Calculated properties

γ-lead tetragermanate, [100] axis strained uniaxially by +3.6% | r²SCAN (remark: doubtful) | hole mass (harmonic mean over directions) 2.817 m_e
Ga6S2OSe6 [Imm2] | GGA-PBEsol (remark: doubtful) | hole mass (harmonic mean over directions) 0.558 m_e
C<sub>14</sub>H<sub>18</sub>Au<sub>2</sub>Cl<sub>4</sub>N<sub>2</sub> [C2/m], biaxially strained by +1.5% in the (001) plane, cell otherwise fixed | rVV10 | hole mass (harmonic mean over directions) 1.428 m_e | energy relative to the unstrained cell 0.549 meV/atom | mean in-plane stress, positive in tension 0.484 GPa
Al<sub>2</sub>SiO<sub>5</sub> [Cmcm] | SCAN+rVV10 | hole mass (harmonic mean over directions) 2.031 m_e
LaSH [P-6m2], external pressure of 3 GPa | PBEsol+D3(BJ) | hole mass (harmonic mean over directions) 0.393 m_e
Al7P6Sb [Cm], +0.75% uniaxial strain along [010] | BEEF-vdW | hole mass (harmonic mean over directions) 0.376 m_e
C<sub>7</sub>H<sub>3</sub>IN<sub>4</sub> [P2<sub>1</sub>] | GLLB-SC | hole mass (harmonic mean over directions) 2.279 m_e
C9H5N [P-1], at 4 GPa | r2SCAN+rVV10 (remark: doubtful) | hole mass (harmonic mean over directions) 2.134 m_e
C<sub>10</sub>H<sub>12</sub>O<sub>8</sub> [P-1] | LDA (remark: doubtful) | hole mass (harmonic mean over directions) 5.490 m_e
H<sub>3</sub>PSe<sub>4</sub> [Cm] | r2SCAN+D3(BJ) | hole mass (harmonic mean over directions) 1.256 m_e
CsK<sub>2</sub>AsO<sub>4</sub> [I-42m] | GGA-PBEsol (remark: doubtful) | hole mass (harmonic mean over directions) 3.348 m_e
BaCaScNbO<sub>6</sub> [R3] | GGA-PBEsol (remark: doubtful) | hole mass (harmonic mean over directions) 3.353 m_e
Li<sub>2</sub>MgBr<sub>4</sub> [Cmmm] | r²SCAN (remark: doubtful) | hole mass (harmonic mean over directions) 0.987 m_e
PbZn3S2Se2 [Cmm2] | HLE17 | hole mass (harmonic mean over directions) 1.018 m_e
PbHgZn<sub>2</sub>Te<sub>2</sub>Se<sub>2</sub> [P1] | r²SCAN (remark: doubtful) | hole mass (harmonic mean over directions) 0.681 m_e
C22H24S2 [P-1] | rVV10 (remark: doubtful) | hole mass (harmonic mean over directions) 3.130 m_e
MgS2 [Pa-3] | LDA | hole mass (harmonic mean over directions) 0.787 m_e
InAlO<sub>3</sub> [R3c] | HSE06 | hole mass (harmonic mean over directions) 2.768 m_e | highest zone-centre vibration of the computed cell 701.5 cm⁻¹
C6H6Se4 [P21], at 0.5 GPa | r2SCAN+D3(BJ) (remark: doubtful) | hole mass (harmonic mean over directions) 1.667 m_e
Ga4AlBAs4Sb2 [Cm] | r2SCAN+SOC | hole mass (harmonic mean over directions) 0.115 m_e
C<sub>16</sub>H<sub>20</sub>Te<sub>2</sub> [P-1] | v2-sregTM | hole mass (harmonic mean over directions) 2.963 m_e
SrCr<sub>2</sub>O<sub>5</sub> [P2<sub>1</sub>/m] | HSE06 (remark: doubtful) | hole mass (harmonic mean over directions) 1.931 m_e
InGa<sub>2</sub>Al<sub>3</sub>As<sub>6</sub> [P3m1], [11-20] axis strained uniaxially by -1.6% | GGA-PBEsol | hole mass (harmonic mean over directions) 0.193 m_e | energy relative to the unstrained cell 1.992 meV/atom | uniaxial stress, positive in tension -1.658 GPa
KPH [P1], [100] axis strained uniaxially by +1.5% | TASK (remark: doubtful) | hole mass (harmonic mean over directions) 2.424 m_e
C<sub>4</sub>Cl<sub>6</sub> [C2/m], external pressure of 6 GPa | r2SCAN+D3(BJ) | hole mass (harmonic mean over directions) 1.094 m_e
NaBeSb [P4/nmm], on the lattice of NaBeAs | r²SCAN | hole mass (harmonic mean over directions) 0.214 m_e
InGa3P2As2 [P3m1] | GGA-PBEsol | hole mass (harmonic mean over directions) 0.122 m_e
rock salt cadmium sulfide [Fm-3m] | SCAN (remark: doubtful) | hole mass (harmonic mean over directions) 0.414 m_e; vs experiment: CdS (P63mc): hole mass 0.8 m_e (300 K)
vacancy-ordered double perovskite Rb<sub>2</sub>SeBr<sub>6</sub> [Fm-3m], external pressure of 4 GPa | TASK | hole mass (harmonic mean over directions) 1.332 m_e
C<sub>9</sub>Fe<sub>3</sub>O<sub>9</sub>Te<sub>2</sub> [P-1], external pressure of 1.5 GPa | r2SCAN+rVV10 (remark: doubtful) | hole mass (harmonic mean over directions) 5.059 m_e
tetragonal lanthanum vanadate, [100] axis strained uniaxially by +1% | r²SCAN (remark: doubtful) | hole mass (harmonic mean over directions) 1.558 m_e
ordered Hf<sub>0.75</sub>Zr<sub>0.25</sub>O<sub>2</sub> [I-42m], biaxially strained by +2% in the (001) plane | LAK (remark: doubtful) | hole mass (harmonic mean over directions) 1.436 m_e